Crystal & System & Method & Remark & Result \\
\hline
porous OSG low-k dielectric (SiCOH) with Si:CH3 = 3:2 (represented by Si$_{27}$C$_{18}$O$_{45}$H$_{54}$) & reaction Si-O + HBr → Si-Br + H-O of one molecule with one Si-O bond, initial state with the molecule next to one representative site: d(Si–O) = 1.62 Å, ∠Si–O–Si = 141°, attacked Si neighbors 4 O, leaving O neighbors 2 Si & r2SCAN+rVV10 & the glass is a bond-switching model & leaving-group distance d(Si–O_lg) at the attacked Si 1.62 Å; distance from the molecule-derived Br to the attacked Si site 4.04 Å; interatomic distance between the reacting molecule's Br and the migrating H 1.45 Å; O···H distance (leaving atom to transferred atom) 3.30 Å \\
glassy SiO$_{2}$ of low density & reaction Si-O + H2O → Si-OH + H-O of one molecule with one Si-O bond, product structure from scission of a representative 1.63 Å bond in a 136° Si–O–Si bridge, target Si originally bound to 4 O, departing O to 2 Si & r2SCAN+rVV10 & the glass is a bond-switching model & leaving-group distance d(Si–O_lg) at the attacked Si 3.60 Å; distance from the molecule-derived O to the attacked Si site 1.63 Å; interatomic distance between the reacting molecule's O and the migrating H 1.63 Å; O···H distance (leaving atom to transferred atom) 0.98 Å \\